Simulation summary

Q: What does PBEsol give for a (1 0 0) slab of LaCu<sub>2</sub>Sn<sub>2</sub> [P4/nmm] (4.5 Å thick film) (remark: doubtful)?
A: The density of states within about 0.2 eV of the Fermi energy is 0.381 states/eV per atom.

Task: estimate the HSE06@PBE result for the (010) surface of GaAl3N4 [Cm] (4.7 Å film).
Answer: electron affinity χ 3.2 eV